Calculated properties

## non-crystalline In–Ga–Zn oxide with [In]:[Ga]:[Zn] = 1:1:4, O atom (neighbours Zn at 1.86 Å (which has 2 O), Zn at 1.94 Å (4 O), In at 2.06 Å (5 O); 3.39 Å from the defect) at an O vacancy holding one H (charge -1; as H on metal; the missing O was bonded to 1 In and 3 Zn; nearest metals Zn at 1.7 Å, Zn at 1.9 Å, Zn at 2.0 Å, In at 2.4 Å and Zn at 3.6 Å)
r2SCAN ΔSCF results
remark: not checked against measurements; a learned potential made the glass; it may ionize in a larger cell; metals trap two of the electrons, and in HSE06 such forms are almost never as stable as charge +1; includes a lasting rearrangement of the glass; without the cell's charged background, about 0.2 eV higher per unit of positive charge
core-level O 1s binding-energy shift (relative to its element's mean in the defect-free film): -0.83 eV

## parallel-aligned GaSe homobilayer with AbbA-BccB stacking order, at +4% biaxial strain, sites lettered from the bottom, anions in capitals
r2SCAN+rVV10 results
remark: not checked against measurements
interlayer spacing between the facing atomic planes: 3.218 Å
electrostatic potential step (vacuum above minus below): -9.2 mV
interlayer shear mode of rigid layers: 14.4 cm-1
interlayer breathing mode of rigid layers: 25.3 cm-1
mean electrostatic potential at the upper layer's atoms minus the lower's: -10.9 mV
electron transfer from the lower layer to the upper: 0.62 ×10¹² cm⁻²

## elementary step Ir(MeNC(Me)NMe)(CO)$_{2}$* → Ir(CH$_{3}$NC(CH$_{3}$)NCH$_{2}$)(CO)$_{2}$* + H* on an O-precovered (7.4 nm⁻²) Ir(111) slab, 1.61 nm² cell, Me-amd: N,N'-dimethylacetamidinate
rev-vdW-DF2 results
remark: this method missed its lab check on clean surfaces' barriers
activation barrier from the adsorbed reactant: 0.63 eV
energy of the transition state relative to the gas-phase reactant: -1.64 eV
energy of the transition state less that on the clean surface, both relative to the gas: 1.28 eV

## the gas-phase protolysis WHCp2F + HF → WCp2F2 + H2
PBE0-D3(BJ)//ωB97X-D3(BJ) results
remark: the same calculation in ωB97M-V missed its lab check on transition metals' reaction enthalpies
reaction enthalpy at 298 K: -21.3 kJ/mol